r2SCAN gives anatase-type zirconium(IV) oxide an n-type DOS effective mass of 0.82 m0, a N_c at room temperature of 1.8e+19 cm^-3, an E_CB2 − E_CB1 of 0.85 eV, a hole eff. mass of 2.2 m0, a hole DOS mass m_dh of 6.6 m0 and an effective DOS N_v (T = 300 K) of 4.3e+20 cm^-3.
r2SCAN+rVV10 predicts that BaCuScTeS₂ (Cmcm) has an n-type DOS effective mass of 1.1 m0, a N_c at room temperature of 3e+19 cm^-3, an E_CB2 − E_CB1 of 0.25 eV, a hole eff. mass of 0.45 m0, a hole DOS mass m_dh of 0.83 m0 and an effective DOS N_v (T = 300 K) of 1.9e+19 cm^-3.
r2SCAN+rVV10 gives CsRbReO₄ (I4̄) an n-type DOS effective mass of 4.2 m0, a N_c at room temperature of 2.2e+20 cm^-3, a separation between the lowest conduction band and the next one of the same spin of 0.33 eV, a hole DOS mass m_dh of 26 m0 and an effective DOS N_v (T = 300 K) of 3.3e+21 cm^-3.
r2SCAN predicts that K2TeF6 (P31c) has an n-type DOS effective mass of 1.5 m0, a N_c at room temperature of 4.5e+19 cm^-3, an E_CB2 − E_CB1 of 0.67 eV, a hole eff. mass of 15 m0, a hole DOS mass m_dh of 25 m0 and an effective DOS N_v (T = 300 K) of 3.2e+21 cm^-3.
r2SCAN+rVV10 gives thallium calcium chloride (TlCaCl₃) (Cmcm) an n-type DOS effective mass of 1.2 m0, a N_c at room temperature of 3.1e+19 cm^-3, an E_CB2 − E_CB1 of 0.00 eV, a hole eff. mass of 2.0 m0, a hole DOS mass m_dh of 1.8 m0 and an effective DOS N_v (T = 300 K) of 6.2e+19 cm^-3.
r2SCAN gives TbDyAg₂S₄ (Cmm2) an n-type DOS effective mass of 0.50 m0, a N_c at room temperature of 8.8e+18 cm^-3, an E_CB2 − E_CB1 of 0.19 eV, a hole eff. mass of 0.73 m0, a hole DOS mass m_dh of 0.71 m0 and an effective DOS N_v (T = 300 K) of 1.5e+19 cm^-3.
r2SCAN+rVV10 predicts that Ta₆O₁₃(TeO₃)₂ (P6₃/m) has an n-type DOS effective mass of 6.5 m0, a N_c at room temperature of 4.2e+20 cm^-3, an E_CB2 − E_CB1 of 0.00 eV, a hole eff. mass of 2.3 m0, a hole DOS mass m_dh of 3.3 m0 and an effective DOS N_v (T = 300 K) of 1.5e+20 cm^-3.
r2SCAN gives erbium dititanate pyrochlore an n-type DOS effective mass of 2.2 m0, a N_c at room temperature of 8.3e+19 cm^-3, an E_CB2 − E_CB1 of 0.00 eV, a hole eff. mass of 1.3 m0, a hole DOS mass m_dh of 5.2 m0 and an effective DOS N_v (T = 300 K) of 3e+20 cm^-3.